First-principles data

With DFT-PBEsol, we obtain for the Pd monovacancy on the Si termination of MnP-type PdSi(100) (bulk-terminated surface) (remark: the same calculation in r2SCAN missed its lab check on pure metals' adatoms; its lowest form is Si vacancy plus Si on Pd's site; another, rearranged cut of this plane is lower; this ideal face wouldn't be stable in equilibrium) a migration barrier (along [010]) of 1.14 eV, a saddle-point energy relative to the unreconstructed defect (along [010]) of 0.63 eV, a migration barrier (across [010]) of 1.28 eV, a migration barrier counted from the lowest metastable state on its path (across [010]) of 1.09 eV and a saddle-point energy relative to the unreconstructed defect (across [010]) of 0.77 eV.
With r2SCAN+rVV10, we obtain for Sb_2/(2×1)-O/Mo(110) (θ_O = 0.5 ML, O at 3-fold hollow sites) (lowest-energy isomer located, incl. any surface reaction) (remark: it reacts with the surface, and a lower structure may well be missing) a shortest Sb-Sb distance within the cluster of 3.40 Å, a shortest distance to a surface Mo atom of 2.71 Å, a net Bader charge on the cluster of -0.31 e, a net Hirshfeld spin moment on the cluster of 0.0 μB and an adhesion energy against the free cluster frozen in this shape (positive if bound) of 6.07 eV.
Calculations on an As atom (bonded to 3 H, and to Ge of the surface) of intact adsorbed AsH3 on pristine p(2×2)-reconstructed Ge(100) with buckled dimers (adsorbed at a surface density of 0.78 × 10¹⁴ per cm²) with r2SCAN on r2SCAN+rVV10 geometries (remark: at best metastable, as a reacted form is lower) yield a Bader charge of As (ground state) of 0.71 e, a Bader charge of As (with the core hole, counting its charge) of 0.41 e and an adsorbate's gain of Bader electrons with the core hole (which overstates the charge transfer) of 0.50.
Calculations on the model's 2 O atoms bonded to three Al and one Ga in the amorphous Al2O3 in a stack of non-crystalline Al$_2$O$_3$ layer over a non-crystalline InGaZnO$_4$ underlayer with PBEsol on HSE06 geometries (remark: atoms' shifts narrowly missed their lab check; one small model of the interface) yield a mean initial-state O 1s binding-energy shift (relative to the mean line inside the amorphous Al2O3) of 1.12 eV, a lowest initial-state O 1s binding-energy shift (relative to the mean line inside the amorphous Al2O3) of 0.89 eV and a highest initial-state O 1s binding-energy shift (relative to the mean line inside the amorphous Al2O3) of 1.36 eV.
Calculations on the etch step (*Si)3SiBr + H2O(g) → (*Si)3Si(OH) + HBr(g) (H2O replacing Br) on Si(111) with a single bromine atom chemisorbed on each first-layer silicon atom (1.15 nm² slab model) with transition-state theory on RPBE//r2SCAN+rVV10 (remark: r2SCAN+rVV10 missed its lab check on barriers; a higher saddle may lie on the way) yield a log10 of the rate of crossing the barrier in s⁻¹ (from the gas at 1 Torr, per free site, 25 °C) of -34.0, a log10 of the rate of crossing the barrier in s⁻¹ (from the gas at 1 Torr, per free site, 250 °C) of -18.8 and a log10 of the rate of crossing the barrier in s⁻¹ (from the gas at 1 Torr, per free site, 600 °C) of -10.6.
Calculations on Li$_\text{Zn}$–Sn$_\text{Ga}$ in IGZO (space group P2/m, #10) (Ga and Zn ordered in rows, charge +1, spin 1/2, about C1 symmetry, nucleus: Ga with 5 O at 1.86 to 2.10 Å, 1.98 Å from the atom with the most spin) with DD-PBE0 on HSE06 geometries yield a quadrupole coupling eQVzz/h of ⁶⁹Ga of 24.2 MHz and a net spin on the atom (in its Voronoi cell) of -0.010 electrons.
Calculations on an In atom (bonded to 5 O at 2.06 to 2.31 Å; 2.4 Å from the defect's centre; 4.5 Å into the amorphous InGaZnO4 from the interface) at C on O's site with added H (charge +7; 4.5 Å into the amorphous InGaZnO4 from the interface) in a stack of amorphous SiO2 on amorphous InGaZnO4 with r2SCAN ΔSCF on HSE06 geometries (remark: atoms' shifts narrowly missed their lab check; one small model of the interface; includes a wider rearrangement of the stack; an unsure alignment; atoms move off their sites) yield a core-level In 3d binding-energy shift (relative to the mean line inside the amorphous InGaZnO4 without the defect) of 0.99 eV.
With DFT-PBEsol, we obtain for C$_\text{Si}$ in tungsten disilicide (space group I4/mmm, #139) (remark: not checked against measurements) a formation energy relative to that of C's most stable site (extreme Si-rich limit, where a native defect costs no energy) of 1.95 eV.